Calculated properties

alpha-silver orthovanadate, (11-1) facet by r2SCAN meta-GGA → surface energy 0.4 J/m2
Pb2Sc7N6 in P6_3/mmc, No. 194, (0001) facet by r²SCAN+rVV10 → surface energy 0.5 J/m2
Er6Cu6BeSi5 in P31m, No. 157, (10-11) facet by r2SCAN meta-GGA → surface energy 1.6 J/m2
Hg4Ge23 in Pm-3n, No. 223, (210) facet by r2SCAN meta-GGA (remark: may be polar) → surface energy 0.9 J/m2
Ge2NbOF7 in P21, (10-2) surface by r²SCAN+rVV10 → surface energy 0.2 J/m2
Sr5O2(AsO4)2 in P2_1, No. 4, (100) facet by r2SCAN meta-GGA → surface energy 0.6 J/m2
Ba4Zn4Ge19 in I-43m, No. 217, (110) facet by r2SCAN meta-GGA (remark: may be polar) → surface energy 0.8 J/m2
Co2Pt2N in I4/mmm, No. 139, (101) facet by r2SCAN meta-GGA → surface energy 1.7 J/m2